With r2SCAN, we obtain for MnRuRhZn (F-43m) a shear elastic modulus of 99.7 GPa, a Young's modulus of 256 GPa, a Poisson's coefficient ν of 0.29, a density of 10.2 g/cc, a bulk modulus of elasticity of 199 GPa and a universal elastic anisotropy (A_U) of 0.89.
With r2SCAN, we obtain for Ba2In2O5 (Ima2) a ratio of bulk modulus to shear modulus of 2.45, a longitudinal sound velocity v_L of 5.01 km s⁻¹, a S-wave velocity V_S of 2.58 km s⁻¹, an average sound speed v_avg of 2.89 km s⁻¹, a Debye temperature θ_D of 334 K and a minimum lattice thermal conductivity of 0.85 W/(m K).
Calculations on LaIr3Sn2 (P6/mmm) with r2SCAN yield an electronic density of states at the Fermi level N(E_F) of 0.46 per eV per atom.
Calculations on Na6O(SO4)2 (Fm-3m) with r2SCAN yield a mean atoms-in-molecules (AIM) basin volume for Na of 8.9 Å^3, a mean atoms-in-molecules (AIM) basin volume for S of 3.5 Å^3 and a mean atoms-in-molecules (AIM) basin volume for O of 17.7 Å^3.
Calculations on monoclinic TlGaS2 with r2SCAN+rVV10 yield a DOS effective mass m_d* of the conduction band of 0.96 m_e, a conduction band effective density of states N_c at 300 K of 2.4e+19 cm⁻³, an energy difference between the first and second conduction bands of 0.17 eV, a m_h* of 0.39 m_e, a valence band DOS mass of 0.47 m_e and a valence-band effective DOS at 300 K of 8e+18 cm⁻³.
With r2SCAN+rVV10, we obtain for La2Au3As3 (P6_3/mcm) a plasma energy of 1.01 eV, an RMS Fermi velocity of 4.70 ×10⁵ m/s, an interconnect figure of merit ρλ of 261 ×10⁻¹⁶ Ω m², a lowest Drude plasma frequency of 0.36 eV, a largest principal plasma frequency of 1.21 eV and a resistivity × MFP along the best axis of 189 ×10⁻¹⁶ Ω m².
With r2SCAN+rVV10, we obtain for Rb2MgPu2S6 (C2/m) a DOS effective mass m_d* of the conduction band of 15 m_e, a conduction band effective density of states N_c at 300 K of 1.4e+21 cm⁻³, an energy separation to the next conduction band of the same spin of 0.00 eV, an energy separation to the opposite-spin conduction band minimum of 1.24 eV, a m_h* of 3.3 m_e and a valence band DOS mass of 2.4 m_e.
Calculations on C12H10ClF3O3 (P-1) with r2SCAN+rVV10 yield an energy separation between the two highest valence bands of 0.03 eV.